Computed values

Task: estimate the DFT (r2SCAN) result for Cr4Al2SiC in P-6m2 (at 6 GPa).
Answer: DOS within ~0.4 eV of EF 0.618 states/eV per atom, DOS spin polarization near EF -8.75 % and largest local magnetic moment (spin contribution) 2.293 μB

Task: estimate the r2SCAN+rVV10 result for tetragonal CaNi2Sb2O4Se2 in I4/mmm, no. 139 (uniaxial [110] strain of +1.2%).
Answer: DOS within ~0.4 eV of EF 0.448 states/eV per atom, strain energy 1.206 meV/atom and uniaxial stress (tension positive) 2.097 GPa

Task: estimate the DFT (LDA) result for tetragonal TiMnCo4Pb2 in P4/nmm, no. 129.
Answer: DOS within ~0.4 eV of EF 0.686 states/eV per atom, DOS spin polarization near EF -2.88 % and largest local magnetic moment (spin contribution) 3.248 μB

Task: estimate the DFT (r2SCAN) result for triclinic TaVTi2Se8 in P-1, no. 2.
Answer: DOS within ~0.4 eV of EF 0.399 states/eV per atom, DOS spin polarization near EF 52.62 % and largest local magnetic moment (spin contribution) 1.725 μB

Task: estimate the DFT-PBEsol result for cubic Mg4Ir3RhPt4Zn4 in P-43m, no. 215.
Answer: DOS within ~0.4 eV of EF 0.316 states/eV per atom

Task: estimate the DFT-PBEsol result for tetragonal Sr2Cr3As2O2 in I4/mmm, no. 139 (ferromagnetic).
Answer: DOS within ~0.4 eV of EF 0.733 states/eV per atom and DOS spin polarization near EF 32.39 %

Task: estimate the r2SCAN+rVV10 result for TaW3Se7Te in P3m1.
Answer: DOS within ~0.4 eV of EF 0.244 states/eV per atom

Q: What does r2SCAN+SOC give for monoclinic NiPtAg4Cu10 in Pm, no. 6 (uniaxial [001] strain of +3%)?
A: The DOS within ~0.4 eV of EF is 0.378 states/eV per atom.

Task: estimate the WC result for monoclinic Hf3O5 in C2/c, no. 15 (remark: doubtful: the average over energy may be far from the value at the Fermi level itself, and can even change the other way).
Answer: DOS within ~0.4 eV of EF 0.302 states/eV per atom

Task: estimate the DFT-PBEsol result for orthorhombic HfZr2Pd4Ge2Si2 in Immm, no. 71.
Answer: DOS within ~0.4 eV of EF 0.359 states/eV per atom, Voigt–Reuss–Hill shear modulus 84.01 GPa, E_Hill 217.1 GPa, ν_VRH 0.292, longitudinal sound velocity vl (polycrystalline) 5.563 km/s and isotropic aggregate VS 3.016 km/s

Q: What does DFT (r2SCAN) give for orthorhombic Fe5Co6In in Immm, no. 71 (+1.6% biaxial strain in (001), no Poisson relaxation)?
A: The DOS within ~0.4 eV of EF is 0.260 states/eV per atom, the DOS spin polarization near EF is 13.44 %, the largest local magnetic moment (spin contribution) is 3.129 μB, the strain energy is 8.659 meV/atom and the mean biaxial stress (tension positive) is 6.898 GPa.

Q: What does OFR2 give for rhombohedral Ge3Bi2Se2Te4 in R3m, no. 160?
A: The DOS within ~0.4 eV of EF is 0.205 states/eV per atom.

Task: estimate the DFT (r2SCAN) result for Y4AsP2Sb in Cmmm.
Answer: DOS within ~0.4 eV of EF 0.093 states/eV per atom

Task: estimate the rev-vdW-DF2 result for GeIn4STe6 in P-3m1.
Answer: DOS within ~0.4 eV of EF 0.391 states/eV per atom

Task: estimate the HSE06+D3(BJ) result for C6H14AgN4O12 in P-1 (+2% biaxial strain in the (001) plane, other dimensions held) (remark: doubtful: the average over energy may be far from the value at the Fermi level itself, and can even change the other way).
Answer: DOS within ~0.4 eV of EF 0.076 states/eV per atom

Q: What does DFT (r2SCAN) give for Pd3Ni3Ag2AuIn6 in R3?
A: The DOS within ~0.4 eV of EF is 0.475 states/eV per atom.